At the LDA level, the (001) surface plane of RbF (Fm-3m) (film 8.2 angstroms in thickness) shows an ionization energy of 6.1 eV. According to PBEsol, the (11-20) surface of Cd3Zn2S3Se2 (R3m) (6.1 Å film) has an ionization energy of 5.8 eV. According to LDA, an ultrathin sheet of InSe (R3m) (number of layers: 3) has an ionization energy of 5.7 eV. At the PBEsol level, the (11-20) surface plane of AgHF2 (R-3m) (film 3.7 angstroms in thickness) shows an ionization energy of 6.5 eV. According to RPBE+D3, an ultrathin sheet of ordered Mg0.5Cd0.5ClBr (Cm) (number of layers: 2) (remark: doubtful) has an ionization energy of 7.2 eV. According to PBEsol, the (010) surface plane of ordered Cd0.5Zn0.5Se0.75Te0.25 (Cm) (film 6.3 angstroms in thickness) has an ionization energy of 5.6 eV. At the r2SCAN level, the (11-20) surface plane of ordered Ga0.5Al0.5P (P3m1) (film 9.6 angstroms in thickness) shows an ionization energy of 5.9 eV. According to MS2, a sheet of Bi2BrI3Cl2 (remark: doubtful) has an ionization energy of 7.0 eV. According to r2SCAN, the (100) surface plane of In2NAs (Pmn21) (film 5.8 angstroms in thickness) has an ionization energy of 5.3 eV. According to r2SCAN, the (100) surface plane of BaSeO3 (P21/m) (film 8.9 angstroms in thickness) has an ionization energy of 5.2 eV. At the PBE+D3(BJ) level, the (010) surface of orthorhombic MgSiN2 (Pna21) (16.2 Å film) shows an ionization energy of 5.6 eV. According to LDA, an ultrathin sheet of WSSe (P-3m1) (1-layer-thick film) (remark: doubtful) has an ionization energy of 5.7 eV.